Computed values

Ca5 Ge1 Si2 [I4/mcm, no. 140] by r²SCAN -> compression modulus 43 GPa
Mn1 Sc6 Zn5 [Immm, no. 71] by r²SCAN -> compression modulus 77 GPa
Al1 Sc3 [P6₃/mmc, no. 194] by r²SCAN -> compression modulus 68 GPa
BaCuInF7 [C2/c] by r²SCAN -> compression modulus 53 GPa
CoB [Cmcm] by r²SCAN -> compression modulus 301 GPa
Sr2PtAu3 [Pmm2] by r²SCAN -> compression modulus 63 GPa
Al2 Ir1 [Cmcm, no. 63] by r²SCAN -> compression modulus 182 GPa
Ca1 O6 P2 [Cc, no. 9] by r²SCAN -> compression modulus 62 GPa
Bi2 O6 S1 [C2/c, no. 15] by r²SCAN -> compression modulus 92 GPa
F12 Sb2 Sr1 [C2, no. 5] by r²SCAN+rVV10 -> compression modulus 17 GPa
Co1 In1 O5 Sr2 [Cmc2₁, no. 36] by r²SCAN+U -> compression modulus 90 GPa
KB₅O₆(OH)₄·2H₂O [Aea2, no. 41] by r²SCAN+rVV10 -> compression modulus 28 GPa
B2 Hf2 Ru1 [P4/mbm, no. 127] by r²SCAN -> compression modulus 232 GPa
Ba3 Cu1 O9 Ru2 [C2/m, no. 12] by r²SCAN -> compression modulus 142 GPa
Ca1 Pb1 Zn1 [P6₃/mmc, no. 194] by r²SCAN -> compression modulus 41 GPa
Au3 Ba1 Si2 [C2/m, no. 12] by r²SCAN -> compression modulus 78 GPa